V-for-Zr substitution in amorphous ZrB2, average over sites; r2SCAN (remark: not checked against measurements; a learned potential made the glass; sites were chosen for an easy hop of the host's atom); Em into a neighbouring V_Zr 1.40 eV